{"formula": "pristine (001) facet of m-HfO2", "case": "S atom (in SH; bonded to H, and to Hf of the surface; accepting an H bond from O) of reacted H2S (split into SH (on Hf) and H (on O)), coverage 0.95 per nm²", "xc": "PBEsol ΔSCF on r²SCAN+rVV10 geometries", "remark": "its lab check passed, but had no case like this; the surface is metastable, as it has a lower form; other products may be lower", "S 2p3/2 BE (vs. E_vac of the adsorbate-free surface, one-point calibration to experiment) [eV]": 167.76}
{"formula": "amorphous SiO2 surface with an OH density of 4.1 nm⁻²", "case": "MoCl5 adsorbed on a full inhibitor layer of phenylphosphonic acid (bound by PhPO3H2 + OH* → PC6H6O3* + H2O; 3.4 per nm²), 1.45 nm² cell", "xc": "rev-vdW-DF2//r²SCAN+rVV10", "remark": "not checked against measurements; one patch of a glass that a learned potential made; the slab has a lower form", "energy change on adsorption of the intact molecule (negative if bound) [eV]": -0.54}
{"formula": "α-Al2O3", "sg": "R-3c", "case": "antimony at the aluminum position (SbAl), charge -2, Sb relaxed off the site, no free-carrier scattering, 1e20 defects/cm³, averaged over directions", "xc": "HSE06 (partly with r²SCAN force constants) + T-matrix and Boltzmann transport", "remark": "the same calculation in r2SCAN missed its lab check on dopants that give free carriers; the defect's scattering is probably a little low; may not be converged in the phonon mesh; the change in the bonds probably reaches beyond the atoms calculated", "κ_L (300 K, defect IFC perturbation only) [W/m-K]": 26.0}
{"formula": "amorphous In-Ga-Zn oxide (In:Ga:Zn = 1:1:4)", "case": "Zn atom (bonded to 4 O at 1.94 to 1.99 Å), defect-free, quenched sample 1", "xc": "HSE06 on r²SCAN geometries", "remark": "such values missed their lab check; a learned potential made the glass", "nuclear quadrupole coupling constant C_Q of ⁶⁷Zn [MHz]": 15.2}
{"formula": "polar dissociation of an isolated AlCl3(NH3) molecule to AlCl3⁻ and NH3⁺ by electron impact", "xc": "r²SCAN-D4//ωB97X-D3(BJ)", "remark": "not checked against measurements", "thermochemical threshold at 0 K [eV]": 10.06}
{"formula": "5-layer stack of BN in Ab Ca Ac Cb Bc stacking", "case": "sites lettered from the bottom, anions in capitals", "xc": "optB86b-vdW", "remark": "not checked against measurements", "VBM energy with the top-side vacuum level set to zero [eV]": -5.882, "conduction band edge E_c relative to the vacuum level on the upper side [eV]": -1.689}
{"formula": "dissociative electron capture by NbCl yielding Nb⁻ + Cl in the gas phase", "xc": "PBE0-D3(BJ)//ωB97X-D3(BJ)", "remark": "not checked against measurements; an atom's spin-orbit lowering may be too small", "thermochemical threshold at 0 K [eV]": 3.97}
{"formula": "pyrite-type RhTe2", "case": "r2SCAN structure", "xc": "PBEsol", "resistivity–mean free path product, constant-λ approximation [×10⁻¹⁶ Ω m²]": 14.6}